Computed values

GGA-PBE gives silicon-site antimony (Sb(Si)) in MnP-type nickel monosilicide (1 in 16) an electronic density of states near the Fermi level (within about 0.4 eV) of 0.291 states/eV per atom. BLYP predicts that Mo8MnCoPt2Ni4 (space group I4/mmm) has an electronic density of states near the Fermi level (within about 0.4 eV) of 0.816 states/eV per atom, a DOS spin polarization near EF of 4.24 % and a maximum spin magnetic moment on a single atom of 0.964 μ_B. r²SCAN gives L12 AgAu3 (space group Pm-3m) an electronic density of states near the Fermi level (within about 0.4 eV) of 0.264 states/eV per atom, a modulus of rigidity (Hill average) of 24.00 GPa, a Young's modulus (Voigt–Reuss–Hill average) of 68.15 GPa, a highest zone-center phonon frequency of the computed cell of 149.1 cm-1, a ΔE_mix vs. Fm-3m Ag and Fm-3m Au of -58.19 meV atom⁻¹ and a VRH Poisson's ratio of 0.419. GGA-PBEsol gives titanium (space group Im-3m) an electronic density of states near the Fermi level (within about 0.4 eV) of 2.289 states/eV per atom. r²SCAN gives iron-site chromium (Cr(Fe)) in Fe2CoNi5 (space group Pmmm) (1 in 8) an electronic density of states near the Fermi level (within about 0.4 eV) of 0.536 states/eV per atom, a DOS spin polarization near EF of -26.77 %, a M_tot per cell of 44.04 μ_B and a maximum spin magnetic moment on a single atom of 3.118 μ_B. GGA-PBEsol gives Co3Cu (space group Pm-3m) an electronic density of states near the Fermi level (within about 0.4 eV) of 1.146 states/eV per atom, a DOS spin polarization near EF of -75.22 % and a maximum spin magnetic moment on a single atom of 1.781 μ_B. LAK gives Cu3Au-type HfIr3 an electronic density of states near the Fermi level (within about 0.4 eV) of 0.635 states/eV per atom. r²SCAN+rVV10 predicts that As substituting for Si (next to 3 Hf and 6 Rh) in Hf3Rh3Si2Ge (space group P3) (1 in 6) has an electronic density of states near the Fermi level (within about 0.4 eV) of 0.527 states/eV per atom. r²SCAN+rVV10 predicts that YCoGa5 (space group P4/mmm) has an electronic density of states near the Fermi level (within about 0.4 eV) of 0.287 states/eV per atom. rVV10 predicts that sulfur-site arsenic (As(S)) (site 2 of 3) in ordered PtS1.5Te0.5 (space group P3m1) (1 in 12) has an electronic density of states near the Fermi level (within about 0.4 eV) of 0.285 states/eV per atom. r²SCAN predicts that a neutral platinum vacancy (V(Pt)) (site 1 of 7) in Pt7PdGeSi7 (space group Pm) (32-atom cell) has an electronic density of states near the Fermi level (within about 0.4 eV) of 0.242 states/eV per atom. GGA-PBE predicts that ordered Si3.5Ge1.5C2 (space group R3m) has an electronic density of states near the Fermi level (within about 0.4 eV) of 0.230 states/eV per atom.